Calculated properties

1. Ni at the Mo(110)/α-Al₂O₃(0001) coincidence interface with Al-terminated α-Al₂O₃, solute at its lowest-energy site, one per 0.77 nm², with Al₂O₃ strained 2.4% and -3.9% to fit a 11:4 surface-cell match at 7.1° rotation: r²SCAN (remark: an idealized interface, with no sites tried inside the Al2O3) d_min(Ni-O) at the Ni solute 1.99 Å, d_min(Ni-Mo) at the Ni solute 2.37 Å, d_min(Ni-Al) at the Ni solute 2.37 Å, net atomic charge of the Ni solute (Bader) -0.67 e, Voronoi volume VV of solute Ni 13.6 Å³